HSE gives $\mathrm{Si_{C}}$ in β-SiC (3C polytype, charge +1, spin 1/2, about Cs symmetry, nucleus: C with 4 Si at 1.88 to 1.90 Å, 3.1 Å from the atom with the most spin, mean of 2 alike) a ¹³C hyperfine A-tensor eigenvalue closest to zero of 2.12 MHz, a ¹³C hyperfine tensor eigenvalue with the second-largest absolute value of 2.23 MHz, a largest-magnitude principal value of the ¹³C hyperfine tensor of 17.7 MHz and a core-polarization correction to the ¹³C Fermi-contact hyperfine coupling of -5.76 MHz.
CCSD(T)//ωB97X-D3(BJ) gives the gas-phase dissociative electron attachment e⁻ + InMe(Me-amd) → InMe⁻ + Me-amd (Me-amd: N,N'-dimethylacetamidinato) (remark: not checked against measurements) a 0 K thermochemical limit for the reaction of 1.83 eV.
PBE0-D3(BJ)//ωB97X-D3(BJ) predicts that an intermediate of the gas-phase ligand exchange Sc(Me-amd)Cp2 + Si2H6 → ScHCp2 + CH3NC(CH3)N(CH3)SiH2SiH3 (singlet, with both the old and the new bonds; Me-amd: N,N'-dimethylacetamidinate) (remark: not checked against measurements) has a H − H(separated reactants) at 298 K of 37.1 kJ/mol.
rev-vdW-DF2 predicts that the reaction Mo(CH2CHCH2)Cp(CO)2* → MoCp(CO)2* + CH2CHCH2* on Mo(110) precovered with 4.6 O per nm² (1.75 nm² cell) (remark: this method missed its lab check on clean surfaces' barriers) has a forward activation barrier from the adsorbed reactant of 0.46 eV.
DD-RSH-CAM gives Ca on Ga's site in GaAl3P4 [P-43m] (an ordered alloy) (remark: a lower state may be missing; a further charge may be stable; this method missed its lab check) a lower limit of the stable charge states of -1 e.
HSE06-D3(BJ)//r²SCAN+rVV10 predicts that the ligand transfer F* + AlCl(CH3)2 → CH3* + AlFCl(CH3), which hands CH3 to a top In atom (originally bonded to 6 F; already with 1 CH3 in place of as many F) on InF3(01-12) (1.17 nm² cell) (remark: r2SCAN+rVV10 missed its lab check on barriers; a higher saddle may lie on the way; a lower path may exist; the barrier may be largely the molecule's release from another site) has an activation energy E$_{a}$, referenced to the adsorbed state of 2.53 eV and a TS energy relative to separated reactants of 0.15 eV.
HSE06 on r²SCAN geometries gives a Ga atom (bonded to 4 O and 1 H; to 4 O without the defect; 1.86 Å from the defect) at an O vacancy with one H 2.4 Å away (charge -1; as H on metal; the missing O was bonded to 1 Ga and 2 Zn; the metals nearest to the vacant site are Ga at 1.4 Å, Zn at 1.6 Å, Zn at 1.7 Å, Ga at 3.3 Å and Ga at 3.4 Å) in amorphous Ga-Zn oxide (Ga:Zn = 1:1) (remark: such values missed their lab check; a learned potential made the glass; metals trap two of the electrons) a C_Q(⁷¹Ga) of -22.8 MHz.
rev-vdW-DF2 predicts that the dissociation of adsorbed CH$_{3}$CH$_{2}$CH into adsorbed CH$_{3}$CH$_{2}$C and H on Ir(100) (remark: this method missed its lab check) has a forward activation barrier from the adsorbed reactant of 0.16 eV.
r²SCAN ΔSCF on r²SCAN+rVV10 geometries gives a Si atom (bonded to 3 O and C, and to O of the surface) of intact adsorbed Si(nPr)(OMe)3 on OH-terminated m-ZrO$_{2}$(-111) (4.5 bridging OH nm⁻²) (coverage 0.75 per nm²) (remark: not checked against measurements; a bond of the surface opens) a core-level Si 2p3/2 binding-energy shift (relative to Si bonded to 3 O and C in gaseous Si(nPr)(OMe)3) of 0.13 eV, an initial-state part of the Si 2p3/2 shift (relative to Si bonded to 3 O and C in gaseous Si(nPr)(OMe)3) of 1.59 eV and a final-state (screening) part of the Si 2p3/2 shift (relative to Si bonded to 3 O and C in gaseous Si(nPr)(OMe)3) of -1.46 eV.
PBE0-D3(BJ)//ωB97X-D3(BJ) predicts that the reactant complex of the gas-phase abstraction Ir(EtCp)(CO)2 + CH3 → Ir(cyclo[C(CH2CH2)CHCHCHCH])(CO)2 + CH4 (doublet) (remark: not checked against measurements) has a H − H(separated reactants) at 298 K of -6.4 kJ/mol.
r²SCAN+rVV10 gives monoclinic (P21/c) Hf0.5Zr0.5O2 with Zn on 3.12% of the cation sites and W on 3.12% of the cation sites (stress-free, one quasi-random Hf15Zr15ZnWO64 cell) a mean q$_{B}$(Zn) of 1.42 e, a mean q$_{B}$(Hf) of 2.72 e, a mean q$_{B}$(Zr) of 2.68 e, a mean q$_{B}$(W) of 3.13 e and a mean q$_{B}$(O) of -1.34 e.
transition-state theory with Eckart tunneling on PW6B95-D3(BJ)//ωB97X-D3(BJ) gives the bimolecular gas-phase exchange AlF$_{3}$ + BBr$_{3}$ → AlBrF$_{2}$ + BBr$_{2}$F (remark: not checked against measurements; in ωB97M-V at 300 °C it's limited by collisions, so only an upper bound; overstated, as the saddle lies below the reactants) a log10 of the high-pressure-limit rate constant (cm³ molecule⁻¹ s⁻¹) at 100 °C of -9.6, a log10 of the high-pressure-limit rate constant (cm³ molecule⁻¹ s⁻¹) at 200 °C of -9.5, a log10 of the high-pressure-limit rate constant (cm³ molecule⁻¹ s⁻¹) at 300 °C of -9.5 and a log10 of the high-pressure-limit rate constant (cm³ molecule⁻¹ s⁻¹) at 400 °C of -9.5.
r²SCAN+rVV10 gives the etch step (*O)SiF3 + HCl(g) + NH3(g) → *OH + NH3(g) + SiClF3(g) (HCl breaking the last Si-O back bond, with NH3 as the proton's relay; once the site has reacted with 2 HF) on α-cristobalite SiO$_{2}$(101) surface with 4.9 single silanols/nm² (1.63 nm² cell) (remark: not checked against measurements; a better way to the gas may need less) an energy cost of releasing both volatile products from the surface into the gas phase of 1.21 eV.
HSE06 on r²SCAN geometries predicts that interstitial Pd at the 30° Shockley partial in Si [Fd-3m] (Burgers vector 1/6⟨112⟩, line along ⟨110⟩, glide plane (111), core structure: glide set, with its core atoms paired along the line, one defect per 15.4 Å of line) (remark: not checked against measurements) has a most stable charge state at the dislocation core with the Fermi level at mid-gap of 0.00 e and a most stable charge state in the bulk with the Fermi level at mid-gap of 0.00 e.
optB88-vdW//rev-vdW-DF2 predicts that CH$_{3}$NH$_{2}$(a) → CH$_{2}$NH$_{2}$(a) + H(a) on the Al-terminated (100) face of NiAl (remark: the same calculation in rev-vdW-DF2 missed its lab check) has a forward activation barrier from the adsorbed reactant of 1.27 eV and a TS energy vs. gas-phase reactant of -0.21 eV.
binary-encounter-Bethe (BEB) theory on G0W0 levels//ωB97X-D3(BJ) predicts that gaseous HfF3(OH) (name: trifluoro(hydroxo)hafnium) (remark: not checked against measurements) has a total electron-impact ionization cross section at 200 eV of 8.27 Å², a total electron-impact ionization cross section at 500 eV of 5.40 Å² and a total electron-impact ionization cross section at 1000 eV of 3.42 Å².
rev-vdW-DF2 on r²SCAN+rVV10 geometries predicts that one B atom on free-standing pristine monolayer 1H-WS2 (remark: barely checked against measurements; a lower state that displaces an atom of the sheet isn't counted) has an E$_{ads}$ at the preferred site (vs. isolated atom, > 0 if bound) of 2.03 eV.
RPBE//r²SCAN+rVV10 predicts that the reaction GeH3* + H* → GeH2* + H2(g) (elimination from an adsorbed fragment; the group's H leaves with the other site's H) at two bonded surface atoms (Ge-GeH3 and Ge-H) on H-terminated Ge(110) except at the reaction site (1.36 nm² cell) (remark: not checked against measurements; other bonds change too) has a net reaction energy to the desorbed, separated products of 1.01 eV, a reaction energy to the adsorbed products, before desorption of 1.04 eV and a desorption energy of the volatile product of -0.03 eV.
HSE06 ΔSCF on r²SCAN geometries predicts that the $\mathrm{Mg_{Al}}$–$\mathrm{H_{i}}$ center in rhombohedral LaAlO$_{3}$ [R-3c] (charge 0, atom: O with 1 Al at 1.84 Å, 1 Mg at 2.00 Å and 4 La at 2.54 to 2.87 Å, 2.0 Å from the defect) (remark: such values missed their lab check) has an O 1s binding energy shift with respect to the pristine bulk of -0.40 eV.
r²SCAN gives zinc blende Al0.67Sc0.33N with Ca on 8.33% of the cation sites and Hf on 8.33% of the cation sites (stress-free, one quasi-random Al24Sc16Hf4Ca4N48 cell) (remark: not checked against measurements) a cell length a of 4.656 Å.
HSE gives the $\mathrm{Hf_{Al}}$–$\mathrm{Zn_{Al}}$ center in alpha-Al$_{2}$O$_{3}$ (in its lowest form at each charge) (remark: the supercell may bias an open shell's anisotropy; its two charges lie on unlike sites or axes; not checked against measurements) an ε(0/-1) − E$_{VBM}$ at ΔV/V = -1.5% (hydrostatic) of 7.381 eV, an ε(0/-1) − E$_{VBM}$ at ΔV/V = +1.5% (hydrostatic) of 7.293 eV, a (0/-1) charge transition level above the VBM at -2% biaxial strain in the (001) plane of 7.299 eV, a (0/-1) charge transition level above the VBM at +2% biaxial strain in the (001) plane of 7.091 eV, a (0/-1) charge transition level above the VBM at -1% strain under uniaxial stress along [100], most favorable defect orientation of 7.309 eV and a (0/-1) charge transition level above the VBM at +1% strain under uniaxial stress along [100], most favorable defect orientation of 7.266 eV.
RPBE on r²SCAN geometries predicts that lithium diffusion by exchange with a vacancy in NbN [P-6m2] (on Nb's site, paired with a vacancy of Nb, rich limits set by the pure elements or spontaneous vacancies, ignoring other compounds) (remark: the same calculation in r2SCAN missed its lab check; diffusion in real samples may be far faster) has a diffusion activation energy at the equilibrium vacancy concentration under Nb-rich conditions of 4.50 eV and a diffusion activation energy at the equilibrium vacancy concentration under N-rich conditions of 2.59 eV.
transition-state theory with Eckart tunneling on PBE0-D3(BJ)//ωB97X-D3(BJ) gives the bimolecular gas-phase exchange ZnH(C$_{2}$H$_{5}$) + SiH$_{4}$ → ZnH$_{2}$ + SiH$_{3}$CH$_{2}$CH$_{3}$ (remark: not checked against measurements) a log10 of the high-pressure-limit rate constant (cm³ molecule⁻¹ s⁻¹) at 100 °C of -30.2, a log10 of the high-pressure-limit rate constant (cm³ molecule⁻¹ s⁻¹) at 200 °C of -26.6, a log10 of the high-pressure-limit rate constant (cm³ molecule⁻¹ s⁻¹) at 300 °C of -24.2 and a log10 of the high-pressure-limit rate constant (cm³ molecule⁻¹ s⁻¹) at 400 °C of -22.5.
HSE06 ΔSCF on r²SCAN+rVV10 geometries predicts that a surface Hf atom (bonded to 6 O, and to O of the adsorbate; 1.5 Å below the adsorbate-free surface's top heavy atom) beside the adsorbed product of the step O-H* + O-MoO2Cl* → (O)2MoO2* + HCl (earlier: MoO2Cl2 binds at O-H and loses Cl as HCl) on hydroxylated monoclinic HfO$_{2}$ (-111) facet with 2.3 terminal OH and 2.3 μ-OH groups per nm² (coverage 0.76 per nm²) (remark: its lab check passed, but had no case like this; its calibration, in a metal, may not carry over; the product may have lower forms; less sure for a transition metal in a compound) has a Hf 4f7/2 BE (vs. E$_{vac}$ of the adsorbate-free surface, one-point calibration to experiment) of 21.39 eV.
r²SCAN predicts that an O atom (bonded to 2 In and 2 Ga; 3.40 Å from the defect) at interstitial H (charge +1; as a hydroxyl; nearest metals Zn at 2.5 Å, Zn at 2.5 Å, In at 2.6 Å, In at 2.7 Å and In at 2.8 Å) in amorphous indium gallium zinc oxide with an atomic ratio of In:Ga:Zn = 1:3:2 (remark: not checked against measurements; a learned potential made the glass; without the cell's charged background, about 0.2 eV higher per unit of positive charge; with the core hole its sign may differ) has an initial-state O 1s core-level binding energy shift relative to the O average in the defect-free film of 0.67 eV and an O 1s binding energy shift in the initial-state approximation, relative to the same atom without the defect of 0.10 eV.
RPBE on r²SCAN geometries gives $\mathrm{In_{Si}}$ in CoSi$_{2}$ [Fm-3m] (rich limits set by the pure elements or spontaneous vacancies, ignoring other compounds) (remark: not checked against measurements; may not be converged with the cell's size) a dissolution energy of In from bulk In (Co-rich) of 1.48 eV and a dissolution energy of In from bulk In (Si-rich) of 2.10 eV.
PBEsol on HSE06 geometries predicts that an O vacancy (charge 0; 1.8 Å into the amorphous Al2O3 from the interface at the C face (000-1) of 4H-SiC; nearest its centre are Al at 1.5 Å, Al at 1.8 Å and Al at 1.9 Å) in a stack of Al$_{2}$O$_{3}$ on a 4H-SiC(0001) substrate (remark: atoms' shifts narrowly missed their lab check; one small model of the interface) has a defect-induced initial-state Al 2p core-level shift for one atom 3.1 Å from the defect center of 0.00 eV, a defect-induced initial-state C 1s core-level shift for one atom 3.3 Å from the defect center of 0.03 eV, a defect-induced initial-state C 1s core-level shift for one atom 3.4 Å from the defect center of 0.10 eV, an initial-state O 1s BE shift due to the defect for the atom with the lower of 2 distinct values 3.4 Å from its center of -0.10 eV and an initial-state O 1s core-level shift (CLS) in binding energy due to the defect for a single atom at 3.4 Å from its centre (higher in value of 2 inequivalent sites there) of -0.01 eV.
r²SCAN predicts that an H atom (of a hydroxyl; nearest O at 0.983 and 1.89 Å; its O has In at 2.16 Å (which has 6 O), In at 2.32 Å (6 O), In at 2.48 Å (6 O)) at interstitial H (charge -1; as a hydroxyl; nearest metals In at 2.5 Å, In at 2.5 Å, Zn at 2.5 Å, In at 2.8 Å and In at 3.0 Å) in amorphous indium gallium zinc oxide with an atomic ratio of In:Ga:Zn = 4:1:1 (remark: such values missed their lab check, which had only other elements; a learned potential made the glass; metals trap two of the electrons, and in HSE06 such forms are almost never as stable as charge +1; includes a lasting rearrangement of the glass) has a C_Q(²H) of 0.240 MHz and an electric-field-gradient (EFG) asymmetry η of 0.06.
transition-state theory on r²SCAN+rVV10 predicts that an individual Cr adatom at the Ag(111) B-step with triangular microfacets (remark: this method missed its lab check on barriers; the prefactor is assumed, and may be tenfold off; only a scale, as the barrier is under 3 kT) has a Γ$_{ex}$ per path for step descent at 400 °C of 1e+11 s⁻¹.
r²SCAN gives an O atom (bonded to 3 In; 3.91 Å from the defect) at interstitial H (charge -1; as H on metal; nearest metals Ga at 1.6 Å, In at 2.1 Å, In at 2.9 Å, Zn at 3.4 Å and Ga at 3.7 Å) in amorphous In-Ga-Zn oxide (In:Ga:Zn = 2:1:3) (remark: not checked against measurements; a learned potential made the glass; usually not the lowest form at this charge; includes a lasting rearrangement of the glass; without the cell's charged background, about 0.2 eV higher per unit of positive charge; with the core hole its sign may differ) an initial-state O 1s core-level binding energy shift relative to the O average in the defect-free film of -0.86 eV and an O 1s binding energy shift in the initial-state approximation, relative to the same atom without the defect of -0.67 eV.
ωB97X-D3(BJ) gives the insertion reaction SiH(CH$_{3}$)$_{3}$ + SiCl$_{2}$ → CH$_{3}$SiH(CH$_{3}$)SiCl$_{2}$CH$_{3}$ in the gas phase a ΔS‡(298 K, 1 bar) relative to separated reactants on the singlet surface of -177.3 J/(mol K) and a ZPE(TS) − ΣZPE(isolated reactants) for the singlet path of 4.9 kJ/mol.
PW6B95-D3(BJ)//ωB97X-D3(BJ) predicts that the gas-phase ligand exchange Ni(CH2CHCH2)Cp + SiF4 → NiCpF + SiF3CH2CHCH2 (remark: not checked against measurements) has a ΔH$_{TS}$ (T = 298 K, triplet, step 1/2, rel. to separated reactants) of 91.3 kJ/mol.